Relaxed structures from a DFT study of the reaction Ga-N-H* + BCl3 → Ga-N-BCl2* + HCl (next cycle's ligand exchange; following N-H* + GaMe3 → N-GaMe2* + CH4 and then N-GaMe2* + NH3 → N-GaMe(NH2)* + CH4 and then N-GaMe(NH2)* + NH3 → N-Ga(NH2)2* + CH4; the grafted Ga is bonded to one N and one NH2 of the surface) on β-Si3N4(0001) with 6.0 NH2 and 6.0 NH per nm²

They can include metastable forms, forms that only their symmetry keeps from distorting, and reference structures, such as a clean host or a free molecule. Many lattices were held, and may come from another functional. Learned potentials proposed many of the starting structures, and made any amorphous part.

A slab (1 B, 3 Cl, 1 Ga, 48 H, 71 N and 45 Si atoms), relaxed in r2SCAN+rVV10 with the first 60 atoms held:
169
Lattice="13.1581 0 0 -6.5791 11.3953 0 0 0 25" pbc="T T F"
H 10.907 0.976 6
H 6.859 1.361 6
H 1.971 1.461 6
H 4.328 4.775 6
H 0.28 5.159 6
H 8.55 5.26 6
H -2.251 8.573 6
H 6.859 8.958 6
H 1.971 9.058 6
H 4.546 1.866 6.36
H -0.657 2.727 6.36
H 9.268 3.005 6.359
H -2.033 5.664 6.36
H 5.922 6.525 6.36
H 2.69 6.803 6.359
H 4.546 9.463 6.36
H -0.657 10.323 6.36
H -3.89 10.602 6.359
N 8.772 0 7.197
Si 10.487 0.212 7.197
Si 7.731 1.378 7.197
Si 1.52 2.207 7.197
N -0.203 2.392 7.197
N 4.609 2.426 7.197
N 8.752 2.779 7.197
N 2.193 3.798 7.197
Si 3.908 4.011 7.197
Si 1.152 5.177 7.197
Si 8.099 6.006 7.197
N -1.97 6.225 7.197
N 6.376 6.19 7.197
N 2.173 6.577 7.197
N -4.386 7.597 7.197
Si -2.672 7.809 7.197
Si 7.731 8.975 7.197
Si 1.52 9.804 7.197
N -0.203 9.989 7.197
N 4.609 10.023 7.197
N -4.406 10.375 7.197
N 4.386 0 8.649
N 10.985 1.02 8.649
N 1.97 1.372 8.649
N 6.782 1.406 8.649
Si 5.059 1.591 8.649
Si -1.152 2.42 8.649
Si 9.251 3.586 8.649
N -2.193 3.798 8.649
N 4.406 4.818 8.649
N 0.203 5.205 8.649
N 8.549 5.171 8.649
Si -1.52 5.39 8.649
Si 5.427 6.218 8.649
Si 2.672 7.384 8.649
N 4.386 7.597 8.649
N -2.173 8.617 8.649
N 1.97 8.969 8.649
N 6.782 9.003 8.649
Si 5.059 9.188 8.649
Si -1.152 10.017 8.649
Si -3.908 11.183 8.649
Si 10.503 0.192 10.104
Si 7.745 1.389 10.095
Si 1.503 2.209 10.1
N -0.221 2.395 10.095
N 4.618 2.417 10.086
N 8.764 2.791 10.092
N 2.192 3.8 10.126
Si 3.912 3.999 10.099
Si 1.157 5.187 10.101
Si 8.086 6.014 10.099
N -1.965 6.211 10.093
N 6.357 6.193 10.101
N 2.183 6.589 10.096
N 8.766 7.605 10.123
Si -2.671 7.797 10.101
Si 7.726 8.992 10.117
Si 1.509 9.808 10.089
N -0.213 9.983 10.091
N 4.619 9.998 10.119
N -4.404 10.391 10.088
N 2.199 11.393 10.125
N 1.951 1.379 11.55
N 6.801 1.42 11.542
Si 5.084 1.572 11.529
Si 9.244 3.614 11.546
N 8.541 5.186 11.546
N 1.953 8.971 11.547
Si -1.168 9.993 11.545
Si -3.899 11.208 11.533
N 10.997 0.996 11.558
Si -1.166 2.409 11.557
N 4.404 4.799 11.56
N 0.216 5.225 11.556
Si -1.507 5.39 11.557
Si 5.421 6.203 11.568
Si 2.674 7.396 11.55
N -2.159 8.588 11.553
N 6.8 9.032 11.593
Si 5.075 9.201 11.621
N -2.18 11.388 11.606
N -2.194 3.8 11.65
N 4.387 7.595 11.677
N -0.159 2.436 12.94
N 4.547 2.41 12.903
N 8.725 2.752 12.926
N 6.428 6.191 12.945
N -2.005 6.254 12.943
N 2.172 6.532 12.949
N -0.168 10.014 12.938
N -4.354 10.344 12.912
Si 10.483 0.22 13.025
Si 7.708 1.385 13.016
Si 1.536 2.201 13.019
Si 3.896 3.974 12.996
Si 1.141 5.158 13.02
Si 8.124 6.012 13.015
Si -2.678 7.825 13.026
Si 1.518 9.858 12.954
N 4.524 10.021 13.025
N -4.38 7.594 13.141
Si 7.778 8.996 13.05
N 8.767 0.022 13.156
N 2.19 3.798 13.168
H 4.144 1.778 13.595
H -0.453 3.175 13.585
H -2.425 5.623 13.627
H 2.938 6.45 13.616
H -3.609 10.319 13.608
H -0.507 10.704 13.612
H 9.427 2.818 13.654
H 6.021 6.678 13.746
N 6.708 1.293 14.405
N 2.103 1.379 14.423
N 0.147 5.091 14.427
N 8.684 5.198 14.434
H 1.715 8.02 14.428
N -2.273 8.726 14.431
N 2.026 8.993 14.43
N 10.941 1.059 14.465
H 11.789 1.609 14.456
N 4.394 4.742 14.46
H -0.539 5.823 14.549
H 1.835 0.414 14.562
H 6.019 2.013 14.564
H 8.291 4.291 14.645
H 5.393 4.778 14.627
Ga 4.038 9.049 14.594
N 7.057 9.198 14.587
H -1.315 8.932 14.667
H 6.547 10.07 14.668
H 4.443 6.578 14.845
H 6.515 8.435 14.994
H 10.227 1.437 15.073
N 4.771 7.465 15.232
H -2.849 8.572 15.247
H 7.162 0.995 15.259
H 2.03 1.904 15.286
H 3.918 4.381 15.279
H 0.639 4.903 15.293
H 8.697 5.783 15.261
H 1.656 9.467 15.261
H 4.54 11.103 15.895
H 4.529 7.417 16.221
N 4.367 10.146 16.241
H 5.254 9.804 16.612
Cl 1.905 11.261 16.9
B 3.363 10.172 17.418
Cl 2.718 8.452 17.748
Cl 4.166 10.875 18.909

A slab (1 B, 2 Cl, 1 Ga, 47 H, 71 N and 45 Si atoms), relaxed in r2SCAN+rVV10 with the first 60 atoms held:
167
Lattice="13.1581 0 0 -6.5791 11.3953 0 0 0 25" pbc="T T F"
H 10.907 0.976 6
H 6.859 1.361 6
H 1.971 1.461 6
H 4.328 4.775 6
H 0.28 5.159 6
H 8.55 5.26 6
H -2.251 8.573 6
H 6.859 8.958 6
H 1.971 9.058 6
H 4.546 1.866 6.36
H -0.657 2.727 6.36
H 9.268 3.005 6.359
H -2.033 5.664 6.36
H 5.922 6.525 6.36
H 2.69 6.803 6.359
H 4.546 9.463 6.36
H -0.657 10.323 6.36
H -3.89 10.602 6.359
N 8.772 0 7.197
Si 10.487 0.212 7.197
Si 7.731 1.378 7.197
Si 1.52 2.207 7.197
N -0.203 2.392 7.197
N 4.609 2.426 7.197
N 8.752 2.779 7.197
N 2.193 3.798 7.197
Si 3.908 4.011 7.197
Si 1.152 5.177 7.197
Si 8.099 6.006 7.197
N -1.97 6.225 7.197
N 6.376 6.19 7.197
N 2.173 6.577 7.197
N -4.386 7.597 7.197
Si -2.672 7.809 7.197
Si 7.731 8.975 7.197
Si 1.52 9.804 7.197
N -0.203 9.989 7.197
N 4.609 10.023 7.197
N -4.406 10.375 7.197
N 4.386 0 8.649
N 10.985 1.02 8.649
N 1.97 1.372 8.649
N 6.782 1.406 8.649
Si 5.059 1.591 8.649
Si -1.152 2.42 8.649
Si 9.251 3.586 8.649
N -2.193 3.798 8.649
N 4.406 4.818 8.649
N 0.203 5.205 8.649
N 8.549 5.171 8.649
Si -1.52 5.39 8.649
Si 5.427 6.218 8.649
Si 2.672 7.384 8.649
N 4.386 7.597 8.649
N -2.173 8.617 8.649
N 1.97 8.969 8.649
N 6.782 9.003 8.649
Si 5.059 9.188 8.649
Si -1.152 10.017 8.649
Si -3.908 11.183 8.649
Si 10.502 0.191 10.101
Si 7.746 1.393 10.098
Si 1.505 2.211 10.098
N -0.218 2.396 10.09
N 4.621 2.418 10.089
N 8.763 2.794 10.095
N 2.194 3.801 10.128
Si 3.914 4 10.099
Si 1.157 5.187 10.1
Si 8.086 6.011 10.102
N -1.965 6.212 10.092
N 6.357 6.193 10.101
N 2.184 6.587 10.093
N 8.765 7.603 10.128
Si -2.671 7.797 10.101
Si 7.723 8.992 10.12
Si 1.508 9.808 10.086
N -0.214 9.984 10.09
N 4.617 9.996 10.122
N -4.404 10.389 10.088
N 2.197 11.394 10.128
N 10.998 0.998 11.547
N 1.96 1.381 11.545
Si 5.088 1.575 11.534
Si -1.165 2.411 11.549
Si 2.676 7.394 11.544
N 1.95 8.966 11.541
Si -1.169 9.996 11.544
Si -3.896 11.208 11.531
N 6.804 1.422 11.551
Si 9.243 3.61 11.558
N -2.194 3.801 11.644
N 4.41 4.799 11.56
N 0.216 5.228 11.555
N 8.532 5.182 11.554
Si -1.509 5.39 11.557
Si 5.422 6.207 11.566
N -2.16 8.59 11.553
N 6.797 9.037 11.596
Si 5.07 9.202 11.631
N -2.179 11.392 11.606
N 4.386 7.595 11.673
N -0.146 2.44 12.919
N 4.557 2.413 12.914
N 8.748 2.744 12.943
N 6.423 6.206 12.949
N -2.01 6.255 12.942
N 2.184 6.519 12.943
Si 1.52 9.861 12.943
N -0.167 10.024 12.935
N -4.352 10.347 12.911
Si 10.495 0.228 13.018
Si 7.722 1.387 13.022
Si 1.542 2.202 13.012
Si 3.903 3.978 12.997
Si 1.141 5.149 13.015
Si 8.12 6.016 13.022
Si -2.683 7.826 13.024
N 4.515 10.018 13.038
Si 7.775 9.004 13.053
N 8.775 0.017 13.168
N 2.199 3.796 13.172
N -4.386 7.601 13.151
H 4.144 1.78 13.6
H 9.519 2.666 13.613
H -0.477 3.13 13.595
H -2.443 5.625 13.62
H 2.971 6.403 13.58
H -3.605 10.32 13.605
H -0.497 10.726 13.601
H 6.011 6.712 13.735
H 1.754 7.946 14.262
N 10.911 1.226 14.362
N 6.721 1.277 14.421
N 2.098 1.377 14.421
H 11.89 1.476 14.429
N 0.149 5.087 14.42
N 8.69 5.203 14.431
N -2.267 8.732 14.425
N 2.005 8.934 14.386
N 4.395 4.773 14.455
H -0.552 5.805 14.549
H 1.83 0.411 14.553
H 6.041 2.007 14.579
H 8.414 4.242 14.581
H 5.398 4.843 14.59
H -1.306 8.948 14.635
Ga 3.992 9.114 14.644
N 7.048 9.225 14.588
H 6.509 10.084 14.623
H 4.395 6.631 14.955
H 6.492 8.466 14.986
H 10.59 0.845 15.244
H 1.555 9.31 15.223
H 7.206 1.022 15.274
H 2.013 1.902 15.282
H 3.962 4.365 15.276
H 0.618 4.854 15.285
H 8.649 5.747 15.283
N 4.752 7.53 15.281
H -2.823 8.56 15.251
N 4.158 10.213 16.241
H 4.664 7.527 16.293
H 5.14 10.331 16.477
Cl 1.545 10.611 17.146
B 3.345 10.674 17.243
Cl 10.554 0.034 18.725

A slab (1 B, 2 Cl, 1 Ga, 47 H, 71 N and 45 Si atoms), relaxed in r2SCAN+rVV10 with the first 60 atoms held:
167
Lattice="13.1581 0 0 -6.5791 11.3953 0 0 0 25" pbc="T T F"
H 10.907 0.976 6
H 6.859 1.361 6
H 1.971 1.461 6
H 4.328 4.775 6
H 0.28 5.159 6
H 8.55 5.26 6
H -2.251 8.573 6
H 6.859 8.958 6
H 1.971 9.058 6
H 4.546 1.866 6.36
H -0.657 2.727 6.36
H 9.268 3.005 6.359
H -2.033 5.664 6.36
H 5.922 6.525 6.36
H 2.69 6.803 6.359
H 4.546 9.463 6.36
H -0.657 10.323 6.36
H -3.89 10.602 6.359
N 8.772 0 7.197
Si 10.487 0.212 7.197
Si 7.731 1.378 7.197
Si 1.52 2.207 7.197
N -0.203 2.392 7.197
N 4.609 2.426 7.197
N 8.752 2.779 7.197
N 2.193 3.798 7.197
Si 3.908 4.011 7.197
Si 1.152 5.177 7.197
Si 8.099 6.006 7.197
N -1.97 6.225 7.197
N 6.376 6.19 7.197
N 2.173 6.577 7.197
N -4.386 7.597 7.197
Si -2.672 7.809 7.197
Si 7.731 8.975 7.197
Si 1.52 9.804 7.197
N -0.203 9.989 7.197
N 4.609 10.023 7.197
N -4.406 10.375 7.197
N 4.386 0 8.649
N 10.985 1.02 8.649
N 1.97 1.372 8.649
N 6.782 1.406 8.649
Si 5.059 1.591 8.649
Si -1.152 2.42 8.649
Si 9.251 3.586 8.649
N -2.193 3.798 8.649
N 4.406 4.818 8.649
N 0.203 5.205 8.649
N 8.549 5.171 8.649
Si -1.52 5.39 8.649
Si 5.427 6.218 8.649
Si 2.672 7.384 8.649
N 4.386 7.597 8.649
N -2.173 8.617 8.649
N 1.97 8.969 8.649
N 6.782 9.003 8.649
Si 5.059 9.188 8.649
Si -1.152 10.017 8.649
Si -3.908 11.183 8.649
N 8.775 0.001 10.123
Si 10.498 0.199 10.097
Si 7.743 1.393 10.097
Si 1.507 2.209 10.1
N -0.216 2.399 10.09
N 4.613 2.409 10.088
N 8.758 2.799 10.096
N 2.192 3.799 10.123
Si 3.913 3.998 10.107
Si 1.159 5.187 10.102
Si 8.085 6.011 10.102
N -1.96 6.213 10.096
N 6.36 6.193 10.098
N 2.182 6.59 10.095
N -4.388 7.603 10.134
Si -2.666 7.796 10.103
Si 7.73 8.989 10.105
Si 1.51 9.809 10.09
N -0.216 9.978 10.095
N 4.615 10.006 10.107
N -4.403 10.388 10.094
N 10.992 1.015 11.537
N 6.795 1.41 11.544
Si 5.076 1.562 11.533
Si 2.677 7.398 11.548
N 1.967 8.978 11.544
N 1.956 1.374 11.551
Si -1.158 2.416 11.55
Si 9.246 3.615 11.555
N -2.19 3.805 11.648
N 4.408 4.791 11.565
N 0.224 5.238 11.563
N 8.538 5.191 11.557
Si -1.498 5.392 11.561
Si 5.41 6.198 11.557
N -2.165 8.588 11.564
N 6.786 9.019 11.565
Si 5.06 9.205 11.599
Si -1.158 9.989 11.557
Si -3.912 11.198 11.553
N -2.19 11.372 11.633
N 4.388 7.599 11.654
N -0.14 2.435 12.924
N 4.565 2.397 12.91
N 8.731 2.757 12.938
N 6.423 6.217 12.929
N -2.017 6.25 12.948
N -0.142 10.009 12.945
N -4.407 10.326 12.94
Si 10.496 0.242 13.004
Si 7.715 1.389 13.011
Si 1.555 2.221 13.014
Si 3.93 3.968 13.04
Si 1.166 5.163 13.021
Si 8.109 6.005 13.029
N 2.193 6.539 12.954
Si -2.684 7.82 13.028
Si 7.729 8.96 13.005
Si 1.557 9.857 12.963
N 4.554 10.052 12.996
N 2.212 3.809 13.147
N 8.781 0.034 13.155
N 8.764 7.597 13.195
H 4.158 1.771 13.604
H 9.51 2.669 13.597
H -0.464 3.135 13.594
H -2.43 5.61 13.627
H 2.947 6.55 13.644
H -3.641 10.268 13.614
H -0.468 10.719 13.606
H 5.925 6.55 13.748
N 10.882 1.255 14.349
N 6.726 1.273 14.422
N 2.124 1.414 14.421
N 0.171 5.087 14.427
N 8.66 5.186 14.44
H 1.821 8.037 14.414
N -2.252 8.739 14.425
N 2.126 9.011 14.416
H 11.843 1.533 14.488
N 4.518 4.521 14.544
N 6.743 9.063 14.476
H 1.877 0.458 14.617
H 6.019 1.978 14.579
H 8.393 4.223 14.586
H 5.53 4.453 14.593
H -0.506 5.821 14.577
H -1.275 8.967 14.552
Ga 4.274 9.098 14.62
H 6.684 10.042 14.746
H 4.277 5.466 14.854
H 10.421 1.014 15.215
H 7.207 8.581 15.243
H 7.23 1.064 15.275
H 2.258 1.975 15.251
H 0.656 4.839 15.28
H 8.676 5.718 15.299
N 4.335 7.32 15.261
H -2.676 8.431 15.29
H 1.765 9.456 15.258
H 5.208 7.191 15.769
H 3.622 7.264 15.988
H 5.079 11.005 16.084
N 4.402 10.257 16.169
B 3.751 10.254 17.375
Cl 2.457 9.068 17.756
Cl 10.672 0.053 18.653

A slab (1 B, 2 Cl, 1 Ga, 47 H, 71 N and 45 Si atoms), relaxed in r2SCAN+rVV10 with the first 60 atoms held:
167
Lattice="13.1581 0 0 -6.5791 11.3953 0 0 0 25" pbc="T T F"
H 10.907 0.976 6
H 6.859 1.361 6
H 1.971 1.461 6
H 4.328 4.775 6
H 0.28 5.159 6
H 8.55 5.26 6
H -2.251 8.573 6
H 6.859 8.958 6
H 1.971 9.058 6
H 4.546 1.866 6.36
H -0.657 2.727 6.36
H 9.268 3.005 6.359
H -2.033 5.664 6.36
H 5.922 6.525 6.36
H 2.69 6.803 6.359
H 4.546 9.463 6.36
H -0.657 10.323 6.36
H -3.89 10.602 6.359
N 8.772 0 7.197
Si 10.487 0.212 7.197
Si 7.731 1.378 7.197
Si 1.52 2.207 7.197
N -0.203 2.392 7.197
N 4.609 2.426 7.197
N 8.752 2.779 7.197
N 2.193 3.798 7.197
Si 3.908 4.011 7.197
Si 1.152 5.177 7.197
Si 8.099 6.006 7.197
N -1.97 6.225 7.197
N 6.376 6.19 7.197
N 2.173 6.577 7.197
N -4.386 7.597 7.197
Si -2.672 7.809 7.197
Si 7.731 8.975 7.197
Si 1.52 9.804 7.197
N -0.203 9.989 7.197
N 4.609 10.023 7.197
N -4.406 10.375 7.197
N 4.386 0 8.649
N 10.985 1.02 8.649
N 1.97 1.372 8.649
N 6.782 1.406 8.649
Si 5.059 1.591 8.649
Si -1.152 2.42 8.649
Si 9.251 3.586 8.649
N -2.193 3.798 8.649
N 4.406 4.818 8.649
N 0.203 5.205 8.649
N 8.549 5.171 8.649
Si -1.52 5.39 8.649
Si 5.427 6.218 8.649
Si 2.672 7.384 8.649
N 4.386 7.597 8.649
N -2.173 8.617 8.649
N 1.97 8.969 8.649
N 6.782 9.003 8.649
Si 5.059 9.188 8.649
Si -1.152 10.017 8.649
Si -3.908 11.183 8.649
Si 10.502 0.191 10.101
Si 7.745 1.392 10.097
Si 1.505 2.21 10.098
N -0.219 2.396 10.092
N 4.62 2.417 10.088
N 8.762 2.794 10.093
N 2.193 3.801 10.128
Si 3.914 4 10.1
Si 1.157 5.187 10.1
Si 8.085 6.012 10.101
N -1.965 6.211 10.093
N 6.357 6.194 10.101
N 2.184 6.588 10.093
N 8.766 7.603 10.125
Si -2.671 7.797 10.1
Si 7.725 8.991 10.119
Si 1.508 9.808 10.087
N -0.213 9.983 10.091
N 4.618 9.997 10.121
N -4.404 10.389 10.088
N 2.198 11.393 10.127
N 10.995 0.999 11.547
N 1.958 1.38 11.546
N 6.801 1.419 11.548
Si 5.085 1.572 11.532
Si 2.678 7.395 11.545
N 1.953 8.969 11.543
Si -1.167 9.993 11.545
Si -3.898 11.207 11.532
Si -1.166 2.41 11.552
Si 9.242 3.611 11.554
N -2.195 3.8 11.646
N 4.409 4.799 11.561
N 0.215 5.225 11.556
N 8.532 5.182 11.552
Si -1.509 5.388 11.557
Si 5.422 6.208 11.568
N -2.159 8.589 11.552
N 6.799 9.035 11.596
Si 5.076 9.205 11.628
N -2.179 11.388 11.608
N 4.388 7.598 11.675
N -0.151 2.43 12.927
N 4.556 2.409 12.913
N 8.739 2.749 12.939
N -2.008 6.253 12.943
N 2.186 6.518 12.941
Si 1.525 9.859 12.948
N -0.164 10.019 12.936
N -4.354 10.348 12.914
Si 10.494 0.229 13.017
Si 7.72 1.387 13.015
Si 1.539 2.199 13.013
Si 3.901 3.975 12.997
Si 1.142 5.15 13.016
Si 8.119 6.015 13.019
N 6.422 6.202 12.951
Si -2.683 7.823 13.022
N 4.531 10.028 13.035
N -4.384 7.597 13.14
Si 7.775 9.001 13.055
N 8.774 0.02 13.167
N 2.196 3.793 13.169
H 4.134 1.778 13.595
H 9.516 2.672 13.602
H -0.477 3.125 13.602
H -2.445 5.624 13.62
H 2.972 6.405 13.58
H -3.605 10.316 13.605
H -0.499 10.714 13.606
H 6.009 6.701 13.743
H 1.773 7.951 14.272
N 10.878 1.242 14.362
N 6.721 1.28 14.42
N 2.103 1.379 14.422
N 0.153 5.096 14.425
N 8.691 5.203 14.429
N -2.271 8.73 14.424
N 2.03 8.939 14.384
H 11.842 1.506 14.507
N 4.388 4.76 14.458
H -0.55 5.815 14.534
H 1.845 0.411 14.558
H 6.032 2.006 14.561
H 8.403 4.247 14.582
H 5.388 4.839 14.603
H -1.309 8.93 14.644
Ga 4.043 9.1 14.635
N 7.074 9.197 14.601
H 6.578 10.072 14.721
H 4.378 6.611 14.956
H 6.534 8.44 15.018
H 10.411 0.998 15.225
H -2.835 8.56 15.246
H 1.61 9.292 15.243
H 7.22 1.075 15.277
H 2.031 1.907 15.282
H 3.947 4.357 15.277
H 0.642 4.919 15.293
H 8.649 5.751 15.279
N 4.772 7.501 15.262
N 4.159 10.232 16.197
H 4.89 10.932 16.176
H 4.7 7.515 16.276
B 3.502 10.156 17.398
Cl 2.197 8.953 17.682
Cl 3.858 11.241 18.763

A slab (1 B, 2 Cl, 1 Ga, 47 H, 71 N and 45 Si atoms), relaxed in r2SCAN+rVV10 with the first 60 atoms held:
167
Lattice="13.1581 0 0 -6.5791 11.3953 0 0 0 25" pbc="T T F"
H 10.907 0.976 6
H 6.859 1.361 6
H 1.971 1.461 6
H 4.328 4.775 6
H 0.28 5.159 6
H 8.55 5.26 6
H -2.251 8.573 6
H 6.859 8.958 6
H 1.971 9.058 6
H 4.546 1.866 6.36
H -0.657 2.727 6.36
H 9.268 3.005 6.359
H -2.033 5.664 6.36
H 5.922 6.525 6.36
H 2.69 6.803 6.359
H 4.546 9.463 6.36
H -0.657 10.323 6.36
H -3.89 10.602 6.359
N 8.772 0 7.197
Si 10.487 0.212 7.197
Si 7.731 1.378 7.197
Si 1.52 2.207 7.197
N -0.203 2.392 7.197
N 4.609 2.426 7.197
N 8.752 2.779 7.197
N 2.193 3.798 7.197
Si 3.908 4.011 7.197
Si 1.152 5.177 7.197
Si 8.099 6.006 7.197
N -1.97 6.225 7.197
N 6.376 6.19 7.197
N 2.173 6.577 7.197
N -4.386 7.597 7.197
Si -2.672 7.809 7.197
Si 7.731 8.975 7.197
Si 1.52 9.804 7.197
N -0.203 9.989 7.197
N 4.609 10.023 7.197
N -4.406 10.375 7.197
N 4.386 0 8.649
N 10.985 1.02 8.649
N 1.97 1.372 8.649
N 6.782 1.406 8.649
Si 5.059 1.591 8.649
Si -1.152 2.42 8.649
Si 9.251 3.586 8.649
N -2.193 3.798 8.649
N 4.406 4.818 8.649
N 0.203 5.205 8.649
N 8.549 5.171 8.649
Si -1.52 5.39 8.649
Si 5.427 6.218 8.649
Si 2.672 7.384 8.649
N 4.386 7.597 8.649
N -2.173 8.617 8.649
N 1.97 8.969 8.649
N 6.782 9.003 8.649
Si 5.059 9.188 8.649
Si -1.152 10.017 8.649
Si -3.908 11.183 8.649
Si 10.502 0.191 10.101
Si 7.746 1.393 10.098
Si 1.505 2.211 10.098
N -0.218 2.396 10.09
N 4.622 2.418 10.089
N 8.762 2.795 10.095
N 2.194 3.801 10.128
Si 3.914 4 10.099
Si 1.157 5.187 10.1
Si 8.086 6.011 10.102
N -1.965 6.212 10.093
N 6.358 6.193 10.101
N 2.184 6.587 10.093
N 8.765 7.603 10.128
Si -2.672 7.797 10.101
Si 7.723 8.992 10.12
Si 1.507 9.808 10.086
N -0.214 9.984 10.09
N 4.617 9.996 10.122
N -4.404 10.39 10.088
N 2.197 11.393 10.128
N 10.997 0.999 11.547
N 1.961 1.381 11.545
Si 5.089 1.575 11.534
Si -1.165 2.411 11.549
Si 2.676 7.394 11.544
N 1.95 8.967 11.541
Si -1.169 9.996 11.544
Si -3.896 11.209 11.531
N 6.805 1.421 11.551
Si 9.243 3.61 11.558
N -2.194 3.801 11.645
N 4.409 4.799 11.56
N 0.216 5.227 11.554
N 8.532 5.182 11.554
Si -1.508 5.39 11.557
Si 5.422 6.207 11.566
N -2.16 8.591 11.553
N 6.797 9.037 11.596
Si 5.071 9.203 11.631
N -2.179 11.392 11.607
N 4.386 7.595 11.674
N -0.146 2.439 12.919
N 4.56 2.415 12.915
N 8.746 2.746 12.943
N 6.423 6.205 12.949
N -2.008 6.255 12.942
N 2.183 6.519 12.943
Si 1.52 9.86 12.942
N -0.167 10.022 12.934
N -4.352 10.348 12.911
Si 10.495 0.229 13.017
Si 7.722 1.387 13.022
Si 1.542 2.201 13.012
Si 3.903 3.979 12.998
Si 1.141 5.149 13.015
Si 8.12 6.016 13.022
Si -2.683 7.826 13.023
N 4.516 10.019 13.038
N -4.386 7.601 13.15
Si 7.775 9.004 13.053
N 8.775 0.017 13.168
N 2.199 3.795 13.172
H 4.149 1.782 13.602
H 9.517 2.669 13.613
H -0.478 3.126 13.596
H -2.439 5.625 13.621
H 2.971 6.402 13.579
H -3.606 10.321 13.605
H -0.498 10.722 13.602
H 6.012 6.709 13.736
H 1.756 7.945 14.258
N 10.909 1.229 14.361
N 6.724 1.276 14.423
N 2.098 1.378 14.422
H 11.888 1.473 14.437
N 0.151 5.087 14.422
N 8.69 5.204 14.432
N -2.268 8.73 14.426
N 2.006 8.933 14.385
N 4.392 4.775 14.455
H 1.829 0.412 14.557
H 6.048 2.008 14.59
H 8.411 4.246 14.588
H 5.394 4.84 14.599
H -0.547 5.806 14.556
H -1.307 8.939 14.643
Ga 3.993 9.116 14.645
N 7.051 9.224 14.589
H 6.517 10.087 14.629
H 4.398 6.636 14.956
H 6.494 8.468 14.99
H 10.576 0.854 15.241
H -2.831 8.561 15.249
H 1.556 9.307 15.222
H 7.208 1.011 15.273
H 2.019 1.905 15.282
H 3.949 4.375 15.275
H 0.62 4.846 15.283
H 8.655 5.752 15.281
N 4.752 7.534 15.286
N 4.15 10.222 16.238
H 4.657 7.53 16.298
H 5.13 10.367 16.466
Cl 1.535 10.584 17.155
B 3.334 10.688 17.236
Cl 10.538 0.096 18.695
